Calculated properties

According to WC, AuCu3-type Bi3La has a D(E) averaged from about 0.2 eV below to about 0.2 eV above E_F of 0.564 states/eV per atom.

At the PBE level, Dy6Y4FeZn3 (P63/mmc) shows a volume of 26.1 A^3/atom.